Computed values

r2SCAN run on gadolinium orthoaluminate perovskite(010) slab (space group #62), terminated by a half layer of GdO, with O beneath, from the bulk band edges finished: EA = -0.39 eV
r²SCAN+rVV10 run on Ho₅Sb₃(0001) slab (space group #193), Ho₃Sb₃-terminated, with 2 Ho beneath finished: work function φ = 3.67 eV
r2SCAN run on CeCuPb(101̄0) slab (space group #194), terminated by a half layer of Ce, with CuPb beneath finished: local magnetic moment of the topmost Ce atoms = 1.08 μ_B
r2SCAN run on Ca4InGe4 (space group C2/c), (30-1) surface, ending in Ca over Ge finished: scalar surface stress ½ Tr f (positive if tensile) = 0.4 N/m
HSE06 run on GaSnON (space group Pca21) finished: calculated monolayer energy gap = 3.49 eV
r2SCAN run on aluminium nitride, Zn–Zr complex (Zn_Al–Zr_Al) (remark: at or just beyond a band edge in HSE06) finished: (-1/-2) thermodynamic transition level above the valence band edge = 5.30 eV
r2SCAN run on BaNiIn(001) slab (space group #12), Ba-terminated, with In beneath finished: E_surf = 0.47 J/m²
r²SCAN+U run on alpha-sodium ferrite(101̄4) slab, O-terminated, with NaFe beneath finished: calculated surface band gap = 1.40 eV
r²SCAN+rVV10 run on Ag2InGaTe4 (space group I-4), (101) surface, ending in Te over In, from the bulk band edges finished: EA = 4.48 eV
HSE06 run on Cu₂ScO₄(111̄) slab (space group #15), O-terminated, with ScO beneath, from the bulk band edges finished: EA = 4.83 eV
HSE06 run on Mg₅ZnO₆ (space group #12), N at the O position (N_O), 4i site at (0.25, 0, 0.75) finished: (+1/0) thermodynamic transition level above the valence band edge = 0.89 eV, (+1/0) thermodynamic transition level below the conduction band edge = 4.61 eV, (0/-1) thermodynamic transition level above the valence band edge = 1.91 eV, (0/-1) thermodynamic transition level below the conduction band edge = 3.59 eV
r²SCAN+rVV10 run on HgCdTe₂ (space group #8) finished: calculated minimum direct band gap with spin-orbit coupling = 0.07 eV
r2SCAN run on SrCaZnIn(100) slab (space group #216), terminated by a half layer of SrCa, with ZnIn beneath finished: surface relaxation Δz of the outer Sr atoms (relative to the slab center, outward positive) = -0.45 Å, surface relaxation Δz of the outer Ca atoms (relative to the slab center, outward positive) = -0.07 Å
r2SCAN run on BaZn2O3 (space group Immm), (001) surface, ending in Zn over O and, on the other side, ending in BaO over Zn finished: avg. surface energy γs = 0.98 J/m², offset of the empty surface band minimum below the bulk CBM = 0.30 eV, mean direction-averaged surface stress (tensile positive) = 1.8 N/m
r2SCAN run on KRh₂P₂(001) slab (space group #139), terminated by a half layer of K, with P beneath finished: E_surf = 0.39 J/m²
r2SCAN run on iron ditelluride(111) slab (space group #205), terminated by 3 Te, with Te beneath finished: E_surf = 0.57 J/m²
r²SCAN+rVV10 run on dicesium chromium tetrachloride(101) slab (space group #139), terminated by a half layer of Cl, with Cs beneath finished: E_surf = 0.35 J/m²
r²SCAN+rVV10 run on Te₃SeO₈(100) slab (space group #2), O-terminated, with O, a half layer of Te and SeO beneath finished: E_surf = 0.56 J/m²
r²SCAN with HSE06 band edges run on HgBeSe₂ (space group #33), antisite Hg on the Se sublattice (Hg_Se), position 4a, x/a = 0.11, y/b = 0.15, z/c = 0.6 finished: N_unpaired (q = +2) = 0.00, N_unpaired (q = +1) = 1, N_unpaired (q = 0) = 0.00, N_unpaired (q = -1) = 1
r2SCAN run on ScRh3Ga2 (space group P-3m1), (0001) surface, ending in half a plane of Rh over Ga finished: E_surf = 1.82 J/m²
r²SCAN+rVV10 run on AgCd₂GaSe₂S₂(313̄) slab (space group #8), GaS-terminated, with AgCdSe beneath and, on the other side, CdSeS-terminated, with AgCdSe beneath finished: avg. surface energy γs = 0.42 J/m², mean direction-averaged surface stress (tensile positive) = 0.3 N/m
r²SCAN with HSE06 band edges run on SbP₅O₁₄ (space group #62), O vacancy (V_O), 8d site (0.12, 0.5, 0.68), growth conditions most favorable to the defect (remark: further charges may be stable) finished: energy of defect formation with the Fermi level at the gap centre = 1.25 eV
HSE06 run on BaAgP (space group P63/mmc), (10-11) surface, ending in half a plane of Ba over Ag, from the bulk band edges finished: VBM depth below vacuum = 2.33 eV
r2SCAN run on zinc monosulfide(101̄0) slab (space group #156), terminated by ZnS (out of Zn₃S₃), with Zn₂S₂ beneath, from the bulk band edges finished: VBM depth below vacuum = 6.37 eV; vs experimental value: ZnS (phase not stated): ionisation energy 7.5 eV (photothreshold)